Computed values

compound & symmetry & system & functional & result & lab value \\
\hline
Al$_{2}$PBi & I$\bar{4}$2d, no. 122 & +3% uniaxial strain along [001] & DFT-PBEsol & calculated smallest direct gap 1.037 eV & - \\
SnBi$_{2}$Se$_{2}$Te$_{2}$ & R3m, no. 160 & +1.6% biaxial strain in the (0001) plane, other dimensions held & r2SCAN+rVV10 & lowest optical phonon at the zone centre (negative if imaginary) 26.81 cm⁻¹ & - \\
SrPdBi2O6 & R3 & - & DFT-r2SCAN & volume 15 Å³/atom & - \\
chalcopyrite CuGaTe2 & I-42d & - & DFT-r2SCAN & energy of formation -0.3 eV/atom & formation enthalpy -168.2 kJ/mol \\